Task: estimate the rev-vdW-DF2 result for BCl* + H* → HCl* + B* on Rh(211) (remark: this method missed its lab check; freeing the products takes more than this barrier; probably too high; only an estimate, as no saddle converged; a reactant or product has no intact minimum).
Answer: ETS − EIS, with the reactants adsorbed separately as the initial state 1.20 eV

Q: What does rev-vdW-DF2 give for the step from cyclo[C(CHCH)CH(O)CHCHCHCH]* and O* (initial state) to cyclo[C(CHC)CH(O)CHCHCHCH]* and OH* (final state) on the Ru(10-11) facet (remark: this method missed its lab check)?
A: The ETS − EIS, with the reactants adsorbed separately as the initial state is 1.26 eV.

Q: What does rev-vdW-DF2 give for the reaction H2O* + F* → HF* + OH* on Mo(110) precovered with 10.7 F per nm² (1.12 nm² cell) (remark: this method missed its lab check on clean surfaces' barriers; the layer rearranges into a higher form than its reference, and a lower one may exist; the layer has a lower arrangement that the search missed)?
A: The ETS − EIS, with the reactants adsorbed separately as the initial state is 0.75 eV.

Q: What does r2SCAN+rVV10//rev-vdW-DF2 give for *AlH(CH3)2Br + *TaBr4 → *Ta(CH3)Br4 + *AlH(CH3)Br on Al-terminated Al3Ta(110) (remark: the same calculation in rev-vdW-DF2 missed its lab check; a lower path, on which other bonds change too, may exist; only an estimate, as no saddle converged)?
A: The ETS − EIS, with the reactants adsorbed separately as the initial state is 2.08 eV.

Task: estimate the optB88-vdW//rev-vdW-DF2 result for the Langmuir–Hinshelwood step MoF* + H* → Mo* + HF* on Si-terminated tetragonal MoSi2(112) (remark: the same calculation in rev-vdW-DF2 missed its lab check; the saddle is only one stage's, and another may be higher; DFT didn't follow the whole path; the top lies below the separated reactants or products).
Answer: ETS − EIS, with the reactants adsorbed separately as the initial state 2.10 eV

Task: estimate the RPBE//rev-vdW-DF2 result for the conversion of adsorbed NH2 and adsorbed oxygen into adsorbed NH and adsorbed OH on Cu(111).
Answer: ETS − EIS, with the reactants adsorbed separately as the initial state 0.82 eV